Calculated properties

TiCrSb2 in P-3m1 | PBEsol (remark: without LO-TO splitting) | highest optical phonon frequency at Γ 252 cm^-1
AuGaAl in F-43m | PET-OMat-S (machine-learned potential) (remark: without LO-TO splitting) | highest optical phonon frequency at Γ 207 cm^-1
CoCuAl in I4mm | PBEsol (remark: without LO-TO splitting) | highest optical phonon frequency at Γ 329 cm^-1
CoAl7 in C2/m | PBEsol (remark: without LO-TO splitting) | highest optical phonon frequency at Γ 417 cm^-1
Co4Pt2Ni in C2/m | EAM (force field) (remark: without LO-TO splitting) | highest optical phonon frequency at Γ 286 cm^-1
In2PSb in R3m | MACE-MPA-0 (machine-learned potential) (remark: without LO-TO splitting) | highest optical phonon frequency at Γ 277 cm^-1
MgHg4S5 in I-4m2 | MACE-MPA-0 (machine-learned potential) (remark: without LO-TO splitting) | highest optical phonon frequency at Γ 308 cm^-1
W3GeSi5 in Fmm2 | PET-OMat-S (machine-learned potential) (remark: without LO-TO splitting) | highest optical phonon frequency at Γ 415 cm^-1
VAg3 in Pm-3m | PBE (remark: without LO-TO splitting) | highest optical phonon frequency at Γ 181 cm^-1
PdGa2Al2Ge in R3m | PET-OMat-S (machine-learned potential) (remark: without LO-TO splitting) | highest optical phonon frequency at Γ 276 cm^-1
RhPtO4 in Cmmm | PBE (remark: without LO-TO splitting) | highest optical phonon frequency at Γ 715 cm^-1
RuNiSi4 in C2/m | PET-OMat-S (machine-learned potential) (remark: without LO-TO splitting) | highest optical phonon frequency at Γ 399 cm^-1
AlVC2 in P6_3mc | PBEsol (remark: without LO-TO splitting) | highest optical phonon frequency at Γ 844 cm^-1
TaNbAsP in Imm2 | PET-MAD-S 1.6 (machine-learned potential) (remark: without LO-TO splitting) | highest optical phonon frequency at Γ 356 cm^-1
NbWO4 in Cmmm | PBE (remark: without LO-TO splitting) | highest optical phonon frequency at Γ 657 cm^-1
Bi2Sb2S3Te3 in Cm | PET-OMAD-S (machine-learned potential) (remark: without LO-TO splitting) | highest optical phonon frequency at Γ 238 cm^-1
TiIrSi2 in P2_1/m | PET-OMat-S (machine-learned potential) (remark: without LO-TO splitting) | highest optical phonon frequency at Γ 419 cm^-1
IrPtO4 in P-42_1m | PBE (remark: without LO-TO splitting) | highest optical phonon frequency at Γ 728 cm^-1
InGaAlP3 in Cm | PBEsol (remark: without LO-TO splitting) | highest optical phonon frequency at Γ 424 cm^-1
Cu2AlN2I in I-4m2 | PET-OMAD-S (machine-learned potential) (remark: without LO-TO splitting) | highest optical phonon frequency at Γ 543 cm^-1
CoCu in Pmmn | MEAM (force field) (remark: without LO-TO splitting) | highest optical phonon frequency at Γ 259 cm^-1
Al4AsSb3 in Cm | SevenNet-0 (machine-learned potential) (remark: without LO-TO splitting) | highest optical phonon frequency at Γ 306 cm^-1
GaNbS2Se2 in Pm | SevenNet-l3i5+D3(BJ) (machine-learned potential) (remark: without LO-TO splitting) | highest optical phonon frequency at Γ 313 cm^-1
InAuPdSn in P3m1 | PET-MAD-S 1.6 (machine-learned potential) (remark: without LO-TO splitting) | highest optical phonon frequency at Γ 184 cm^-1
Ta2W2TiC5 in I4/mmm | PET-MAD-S 1.6 (machine-learned potential) (remark: without LO-TO splitting) | highest optical phonon frequency at Γ 677 cm^-1
TiW3Al2C2 in P3m1 | PET-OMat-S (machine-learned potential) (remark: without LO-TO splitting) | highest optical phonon frequency at Γ 660 cm^-1
Al2PAs in R3m | PBE (remark: without LO-TO splitting) | highest optical phonon frequency at Γ 409 cm^-1
CoNiAl in P3m1 | PBE (remark: without LO-TO splitting) | highest optical phonon frequency at Γ 343 cm^-1
In3PAsSb in P3m1 | MACE-MPA-0 (machine-learned potential) (remark: without LO-TO splitting) | highest optical phonon frequency at Γ 293 cm^-1
Na3Li3Cl4I2 in P2/m | PET-MAD-S 1.6+D3(BJ) (machine-learned potential) (remark: without LO-TO splitting) | highest optical phonon frequency at Γ 299 cm^-1
Zn2PBr in P3m1 | PBE+D3(BJ) (remark: without LO-TO splitting) | highest optical phonon frequency at Γ 352 cm^-1
WMo2Si6 in C222 | LDA (remark: without LO-TO splitting) | highest optical phonon frequency at Γ 423 cm^-1